Calculated properties

transition-state theory on rev-vdW-DF2//r2SCAN+rVV10 run on O-terminated TiN(111) with 1 ML O on the sites of the next N layer and H on 1/3 of the O atoms, reaction O-H* + Zr(NMe2)4 → O-Zr(NMe2)3* + HNMe2 (with further changes of bonds; Zr(NMe2)4 = tetrakis(dimethylamido)zirconium), supercell area 0.93 nm², p_gas = 10 Pa (remark: this method missed its lab check on sticking probabilities; a lower, reacted state exists; an upper limit; no saddle was found; other bonds change too) finished: log10 of the net rate per site in s⁻¹ at 150 °C, ignoring competing reactions = 4.2, log10 of the net rate per site in s⁻¹ at 250 °C, ignoring competing reactions = 4.1, log10 of the net rate per site in s⁻¹ at 350 °C, ignoring competing reactions = 4.1, log10 of the net rate per site in s⁻¹ at 450 °C, ignoring competing reactions = 4.1
r2SCAN+rVV10 run on amorphous SiO2 surface bearing 4.1 OH groups per nm², SiH2I2 adsorbed on a full inhibitor layer of (dimethylamino)trimethylsilane (bound by SiMe3(NMe2) + H* → SiC3H9* + C2H7N; 2.8 per nm²), supercell area of 1.45 nm² (remark: not checked against measurements; one patch of a glass that a learned potential made; the slab has a lower form) finished: molecular adsorption energy (negative if bound) = -0.42 eV
transition-state theory on r2SCAN+rVV10 run on β-Si3N4(0001) with 6.0 OH and 6.0 NH per nm², carrying the product of O-H* + Mo(NtBu)2(NMe2)2 → O-Mo(NtBu)2(NMe2)* + HNMe2, reaction Mo(NtBu)2(NMe2)* + H2 → MoH(NtBu)2* + HNMe2, supercell area 1.50 nm², p_gas = 10 Pa (remark: not checked against measurements; the adsorbed and transition states count from slightly different forms of the surface; the precursor's own reaction is doubtful; the reference surface relaxed to a lower form; the slab has a lower form) finished: Arrhenius activation energy of the reaction from the adsorbed state at 250 °C = 1.39 eV, log10 of the pre-exponential factor for the reaction from the adsorbed state in s⁻¹ at 250 °C = 10.5, log10 of the first-order rate constant for reaction of the adsorbed species, in s⁻¹, at 250 °C = -3.0
transition-state theory on r2SCAN+rVV10 run on bare C54 TiSi2(001) surface, reaction [C2H5O]* + MoCl5 → Cl* + [C2H5O]MoCl4 at a full inhibitor layer of ethanol (bound by EtOH → C2H5O* + H*; 5.1 per nm²), supercell area 1.57 nm², p_gas = 10 Pa (remark: not checked against measurements; an unconfirmed saddle; the slab has a lower form; with estimated vibrations) finished: log10(k_−1/s⁻¹) for the reverse step at 400 °C = 6.5, log10 of the reaction probability at 400 °C = -2.0
transition-state theory on optB88-vdW//r2SCAN+rVV10 run on clean (111) surface of copper, (1-ethyl-1,4-cyclohexadiene)(ethylbenzene)ruthenium adsorbed on a full inhibitor layer of butanethiol (bound by BuSH → C4H9S* + ½ H2; 6.1 per nm²), less one molecule per cell,, supercell area 1.48 nm², p_gas = 10 Pa (remark: not checked against measurements; with estimated vibrations) finished: common logarithm of the fraction of sites occupied by the intact molecule at equilibrium at 250 °C, disregarding reactions = -7.2
ωB97M-V//r2SCAN+rVV10 run on Si0.5Ge0.5(100) whose mixed Si-Ge dimers bear OH on Si and H on Ge, on alternating sides of the row, reaction Ru(tmm)(CO)3 → Ru(tmm)(CO)2* + CO (Ru(tmm)(CO)3 = tricarbonyl(trimethylenemethane)ruthenium), supercell area of 1.22 nm² (remark: not checked against measurements; one random arrangement of the alloy) finished: adsorbed-product state energy with respect to the isolated reactants = 0.36 eV, reaction energy from the separated reactants to the separated products = 0.63 eV, energy required to desorb the gaseous product = 0.27 eV
transition-state theory on rev-vdW-DF2//r2SCAN+rVV10 run on amorphous HfO2 surface bearing 6.7 OH groups per nm², reaction Hf(NMe2)4 → HfC8H24N4(H)* (in which the surface's O-H bond parts, with what it took from the surface in brackets; Hf(NMe2)4 = tetrakis(dimethylamido)hafnium) at a full inhibitor layer of CF3C2H4SH (bound by CF3C2H4SH + OH* → C3H4SF3* + H2O; 3.3 per nm²), supercell area 1.19 nm², p_gas = 10 Pa (remark: not checked against measurements; from a constrained structure, not a true saddle; one patch of a glass that a learned potential made; with estimated vibrations) finished: Arrhenius activation energy of the reaction from the adsorbed state at 250 °C = 0.37 eV, log10 of the first-order rate constant for reaction of the adsorbed species, in s⁻¹, at 250 °C = 6.3, log10(k_−1/s⁻¹) for the reverse step at 250 °C = 7.7, log10 of the one-way (forward) rate per site in s⁻¹ at 250 °C, with no reverse reaction = -3.1
r2SCAN+rVV10 run on CoSi2(111) terminating in a Si-Co-Si sandwich layer, without adsorbates, inhibitor layer of aniline (bound by aniline → C6H6N* + H*), supercell area 1.10 nm², surface density 0.9 molecules per nm² finished: average nitrogen–cobalt distance for the bonds that attach the adsorbate to the surface = 2.10 angstrom, average nitrogen–silicon distance for the bonds that attach the adsorbate to the surface = 1.79 angstrom, average Bader charge on each molecule's largest adsorbed fragment = -0.65 e, inhibitor-induced change in the dipole moment of the cell, relative to the uninhibited surface, positive if its positive end points away from the surface = 0.54 e Å
transition-state theory on rev-vdW-DF2//r2SCAN+rVV10 run on clean (0001) surface of cobalt, reaction Ru(tmm)(CO)3 → C7H5O3Ru* + H* (by C-H scission; Ru(tmm)(CO)3 = tricarbonyl(trimethylenemethane)ruthenium) at a full inhibitor layer of butylphosphonic acid (bound by BuPO3H2 → PC4H10O3* + ½ H2; 5.4 per nm²), less one molecule per cell,, supercell area 1.47 nm², p_gas = 10 Pa (remark: not checked against measurements; an unconfirmed saddle; the inhibitors move aside, over an unknown barrier; the top may be a constrained point on the way into the layer; with estimated vibrations) finished: log10 of the first-order rate constant for reaction of the adsorbed species, in s⁻¹, at 250 °C = -11.3, log10(k_−1/s⁻¹) for the reverse step at 250 °C = 11.1, log10 of the reaction probability at 250 °C = -24.3
rev-vdW-DF2//r2SCAN+rVV10 run on clean (111) surface of platinum, reaction Hf(NMe2)4 → C8H23HfN4* + H* (by C-H scission; Hf(NMe2)4 = tetrakis(dimethylamido)hafnium) at a full inhibitor layer of acetic acid (bound by AcOH → C2H3O2* + ½ H2; 7.2 per nm²), supercell area of 1.67 nm² (remark: not checked against measurements; an inhibitor lifts off the surface, over an unknown barrier; an unconfirmed saddle; includes a rearrangement of the surface; the inhibitors move aside, over an unknown barrier) finished: TS energy relative to separated reactants = 0.43 eV, activation energy from the adsorbed state = 0.89 eV, ΔETS = ETS(with inhibitor) − ETS(without inhibitor), best site on each surface = 3.19 eV
r2SCAN+rVV10 run on bare Ru(0001), reaction Co(iPr-amd)2 → Co(iPr-amd)* + iPr-amd* (Co(iPr-amd)2 = bis(N,N'-diisopropylacetamidinato)cobalt), 1.57 nm² cell (remark: crowded by its periodic images) finished: Bader charge on the reacting Ru atom in the transition state = -0.09 e, Bader charge on the reacting Co atom in the transition state = 0.64 e
transition-state theory on optB88-vdW//r2SCAN+rVV10 run on amorphous Si2N2O substrate exposing 1.7 NH2, 3.4 OH and 3.4 NH sites per square nanometer, reaction O-H* + Ru(PhEt)(Et-chd) → O-Ru(Et-chd)(PhEt·H)* (Ru(PhEt)(Et-chd) = (1-ethyl-1,4-cyclohexadiene)(ethylbenzene)ruthenium), supercell area 1.18 nm², p_gas = 10 Pa (remark: r2SCAN+rVV10 missed its lab check on sticking probabilities; a higher saddle may lie on the way; a lower path may exist; an unconfirmed saddle; crowded by its periodic images; from a constrained structure, not a true saddle; its edge-sharing tetrahedra may be unusually reactive; one patch of a glass that a learned potential made; the slab has a lower form; with estimated vibrations) finished: log10 of the first-order rate constant for reaction of the adsorbed species, in s⁻¹, at 250 °C = -1.7
optB88-vdW//r2SCAN+rVV10 run on clean (110) surface of tungsten, reaction [C4H9S]* + SiH(NMe2)3 → NMe2* + [C4H9S]SiH(NMe2)2 (SiH(NMe2)3 = tris(dimethylamino)silane) at a full inhibitor layer of butanethiol (bound by BuSH → C4H9S* + ½ H2; 6.1 per nm²), supercell area of 1.48 nm² (remark: not checked against measurements; from a constrained structure, not a true saddle) finished: TS energy relative to separated reactants = 9.47 eV, activation energy from the adsorbed state = 10.11 eV
rev-vdW-DF2//r2SCAN+rVV10 run on (0001) facet of wurtzite-type ZnO bearing 5.6 bridging hydroxyl (OH) groups per square nanometer, tetrakis(dimethylamido)hafnium adsorbed on a full inhibitor layer of butanethiol (bound by BuSH + OH* → C4H9S* + H2O; 5.5 per nm²), supercell area of 1.44 nm² (remark: not checked against measurements; the polar slab has an unscreened field) finished: molecular adsorption energy (negative if bound) = -0.48 eV
optB88-vdW//r2SCAN+rVV10 run on amorphous MoO3 with 4.1 OH per nm² (a model of molybdenum's native oxide), carrying the product of Ru(cymene)(chd) → Ru(cymene)* + chd, reaction Ru(cymene)* + H2 → RuH(cymene)* + H* (with that H on an atom that held the fragment), supercell area of 1.46 nm² (remark: not checked against measurements; one patch of a glass that a learned potential made; the precursor's own reaction is doubtful) finished: adsorbed-product state energy with respect to the isolated reactants = -0.04 eV
optB88-vdW//r2SCAN+rVV10 run on AlN(0001), with NH2 on three in four of the top Al atoms and NH3 on the rest, carrying the product of Mo(MeCp)(CO)2(NO) → Mo(MeCp)(CO)(NO)* + CO, H2 adsorbed, supercell area of 1.00 nm² (remark: not checked against measurements; the polar slab has an unscreened field) finished: molecular adsorption energy (negative if bound) = -0.15 eV
r2SCAN+rVV10 run on amorphous TiO2 with 4.1 OH per nm², reaction O-H* + TiCl4 → O-TiCl3* + HCl at a full inhibitor layer of (dimethylamino)trimethylsilane (bound by SiMe3(NMe2) + H* → SiC3H9* + C2H7N; 3.4 per nm²), less one molecule per cell,, 1.46 nm² cell (remark: one patch of a glass that a learned potential made) finished: Bader charge on the reacting H atom in the transition state = 0.52 e, Bader charge on the reacting Ti atom in the transition state = 2.15 e, Bader charge on the reacting Cl atom in the transition state = -0.57 e
transition-state theory on HSE06-D3(BJ)//r2SCAN+rVV10 run on amorphous Al2O3 surface bearing 7.2 OH groups per nm², reaction Si3H8 → SiH(SiH3)2* + H* (with one of the surface's OH pulled off it and onto the Si in the product's settled form, so that the unit has no bond to the surface), supercell area 1.11 nm², p_gas = 10 Pa (remark: r2SCAN+rVV10 missed its lab check on sticking probabilities; a higher saddle may lie on the way; a product has no bond to the surface, and might desorb; includes a surface proton's move; one patch of a glass that a learned potential made; the product can fall back, so it assumes a further step that takes 1 s; the slab has a lower form; with estimated vibrations) finished: log10 of the net rate per site in s⁻¹ at 150 °C, ignoring competing reactions = -11.8, log10 of the net rate per site in s⁻¹ at 250 °C, ignoring competing reactions = -12.4, log10 of the net rate per site in s⁻¹ at 350 °C, ignoring competing reactions = -12.8, log10 of the net rate per site in s⁻¹ at 450 °C, ignoring competing reactions = -13.0
rev-vdW-DF2//r2SCAN+rVV10 run on OH-terminated wz-CoO(0001), 5.7 bridge-bonded OH per nm², a model for cobalt's native oxide, reaction Mo(PhEt)2 → C16H19Mo* + H* (by C-H scission; Mo(PhEt)2 = bis(ethylbenzene)molybdenum), supercell area of 1.40 nm² (remark: not checked against measurements; this method nearly closes the oxide's gap) finished: adsorbed-product state energy with respect to the isolated reactants = 0.43 eV
transition-state theory on optB88-vdW//r2SCAN+rVV10 run on OH-terminated disordered RuO2 layer on Ru(0001) at 3.8 OH/nm², modelling native ruthenium oxide, reaction O-H* + Ru(EtCp)2 → O-Ru(EtCp)* + EtCpH (Ru(EtCp)2 = bis(ethylcyclopentadienyl)ruthenium) at a full inhibitor layer of butanethiol (bound by BuSH + OH* → C4H9S* + H2O; 3.8 per nm²), less one molecule per cell,, supercell area 1.57 nm², p_gas = 10 Pa (remark: not checked against measurements; a spectator ligand has slipped on or left its metal; an unconfirmed saddle; its electronic state is in doubt; one patch of a glass that a learned potential made; the reference layer relaxed to a lower form; with estimated vibrations) finished: log10 of the first-order rate constant for reaction of the adsorbed species, in s⁻¹, at 250 °C = -20.6
transition-state theory on optB88-vdW//r2SCAN+rVV10 run on amorphous WO3 with 4.1 OH/nm² (model of the native oxide on W), reaction O-H* + Ru(PhEt)(Et-chd) → O-Ru(PhEt)(Et-chd·H)* (Ru(PhEt)(Et-chd) = (1-ethyl-1,4-cyclohexadiene)(ethylbenzene)ruthenium), supercell area 1.46 nm², p_gas = 10 Pa (remark: r2SCAN+rVV10 missed its lab check on sticking probabilities; a higher saddle may lie on the way; a lower path may exist; an electron probably moves on adsorption; an upper limit; crowded by its periodic images; one patch of a glass that a learned potential made; the adsorbed molecule is an ion; with estimated vibrations) finished: log10 of the first-order rate constant for reaction of the adsorbed species, in s⁻¹, at 250 °C = 0.7
transition-state theory on r2SCAN+rVV10 run on bare Pnma-NiSi(010) (b < a, c), MoCl5 adsorbed on a full inhibitor layer of (dimethylamino)trimethylsilane (bound by SiMe3(NMe2) → SiC5H14N* + ½ H2; 0.9 per nm²), supercell area of 1.13 nm² (remark: not checked against measurements; the slab has a lower form; with estimated vibrations) finished: Arrhenius activation energy of molecular desorption at 400 °C = 3.92 eV, log10(ν_des / s⁻¹) for desorption of the intact molecule at 400 °C = 17.5, decadic logarithm of the molecular desorption rate constant in s⁻¹ at 250 °C = -20.3, decadic logarithm of the molecular desorption rate constant in s⁻¹ at 400 °C = -11.8, decadic logarithm of the molecular desorption rate constant in s⁻¹ at 550 °C = -6.5
transition-state theory on r2SCAN+rVV10 run on hydroxyl-covered hexagonal La2O3(0001) (OH coverage 10.0 nm⁻²), reaction [C6H6N]* + MoO2Cl2 → Cl* + [C6H6N]MoO2Cl at a full inhibitor layer of aniline (bound by aniline + OH* → C6H6N* + H2O; 3.3 per nm²), supercell area 1.20 nm², p_gas = 10 Pa (remark: not checked against measurements; from a constrained structure, not a true saddle; other bonds change too; the constraint may raise the top; the separated products may be too high; the slab has a lower form; the surface has many forms, and lower ones may exist; with estimated vibrations) finished: log10 of the net rate per site in s⁻¹ at 250 °C, ignoring competing reactions = 1.1, log10 of the net rate per site in s⁻¹ at 400 °C, ignoring competing reactions = 0.6, log10 of the net rate per site in s⁻¹ at 550 °C, ignoring competing reactions = 0.2
r2SCAN+rVV10 run on 2×1-reconstructed Ge(100) with both atoms of each dimer terminated by one H apiece, reaction Ge-H* + MoO2Cl2 → Ge-Cl* + MoHO2Cl, supercell area of 1.28 nm² (remark: not checked against measurements) finished: adsorbed-product state energy with respect to the isolated reactants = 0.18 eV, reaction energy from the separated reactants to the separated products = 0.69 eV, energy required to desorb the gaseous product = 0.51 eV